DFT results

compound & space group & theory & result \\
\hline
Bi$_2$CuF$_{12}$ & P-1 & r2SCAN+rVV10 & average vibrational frequency of the bismuth atoms 148 cm-1; average vibrational frequency of the copper atoms 216 cm-1; average vibrational frequency of the fluorine atoms 291 cm-1 \\
FeAsP & P2$_1$/c & r2SCAN & average vibrational frequency of the iron atoms 289 cm-1; average vibrational frequency of the arsenic atoms 213 cm-1; average vibrational frequency of the phosphorus atoms 341 cm-1 \\